We ran GAM on Bi-site Si (SiBi) in LaAu$_{9}$Bi$_{2}$ [C2/m, monoclinic] (1/6 substitution) and found that its N(E) within ~0.4 eV of E$_{F}$ is 0.716 states/eV per atom.
We ran N12 on a 2D sheet of GeP (germanium monophosphide) and found that its CBM depth below vacuum is 4.2 eV.
We ran DFT (LDA) on a neutral vacant Am site (VAm) in AmCl$_{3}$ (americium trichloride) [P6$_{3}$/m, hexagonal] (24-atom host supercell) (remark: doubtful) and found that its N(E) within ~0.4 eV of E$_{F}$ is 1.432 states/eV per atom and its DOS spin polarization near E$_{F}$ is 97.62 %.
When Se-site As (AsSe) in BaAg$_{2}$GeSe$_{4}$ [I222, orthorhombic] (1/16 substitution) is calculated with hybrid DFT (HSE06) (remark: doubtful: it includes the strain energy of another functional's geometry), the substitution energy E$_{sub}$ is 1.8 eV.